r2SCAN+D3(BJ) run on In2Ga2Te5S (space group Cm) finished: m_h* (harmonic average over directions) = 0.505 m₀, optical transition energy (median) = 3.795 eV, energy of mixing ΔE_mix (reference states: InGaS3 and InGaTe3, both in space group Cmc21) = 43.23 meV per atom
LAK run on half-Heusler ZrPdGe (space group F-43m) finished: m_h* (harmonic average over directions) = 0.468 m₀
r2SCAN+D3(BJ) run on MgOsO4 (space group Cmmm) finished: m_h* (harmonic average over directions) = 1.389 m₀
r2SCAN+SOC run on ordered NaBr0.2I0.8 (space group I4/mmm) finished: m_h* (harmonic average over directions) = 0.995 m₀
DFT (PBEsol) run on SrCdSbBr (space group C2/m) finished: m_h* (harmonic average over directions) = 0.237 m₀
TPSS run on Sc2In2Al3N7 (space group Cm) (remark: doubtful) finished: m_h* (harmonic average over directions) = 1.108 m₀
r2SCAN+D4 run on Cs2Rb2OAt2 (space group I4/mmm) (remark: doubtful) finished: m_h* (harmonic average over directions) = 1.609 m₀
HISS+SOC run on SnZrBr6 (space group C2/m) (remark: doubtful) finished: m_h* (harmonic average over directions) = 0.423 m₀
DFT (PBEsol) run on ZrTiNi2InSb (space group Fdd2) (remark: doubtful) finished: m_h* (harmonic average over directions) = 1.005 m₀
r2SCAN meta-GGA run on Y2CuAgSe4 (space group Pm) finished: m_h* (harmonic average over directions) = 0.468 m₀, shear modulus (VRH average) = 21.22 GPa, E_Hill = 56.27 GPa, energy of mixing ΔE_mix (reference states: YCuSe2 and YAgSe2, both in space group P2/m) = 13.33 meV per atom, isotropic Poisson ratio (VRH) = 0.326, longitudinal acoustic velocity (polycrystalline average) = 3.831 km s⁻¹
DFT (PBEsol) run on CsTl2H3F6 (space group C2/m) (remark: doubtful) finished: m_h* (harmonic average over directions) = 2.656 m₀
DFT (PBEsol) run on Na6OTe2 (space group P-3m1) finished: m_h* (harmonic average over directions) = 1.026 m₀, shear modulus (VRH average) = 16.21 GPa, E_Hill = 40.31 GPa, elastic stiffness constant C11 = 48.77 GPa, elastic stiffness constant C12 = 15.22 GPa